Computed values

r²SCAN gives Lu on Hf's site next to Ta on Hf's site in monoclinic HfO2 in P21/c (in its lowest form at each charge) (remark: the supercell may bias an open shell's anisotropy; not checked against measurements) a strain derivative of the defect formation energy, dE_f/dε, for biaxial tension in the (001) plane, q = -1, E$_{F}$ at the VBM of -74 meV/% and a dE_f/dε (uniaxial stress ∥ [100], tensile ε > 0, q = -1, E$_{F}$ = E$_{VBM}$) of -64 meV/%.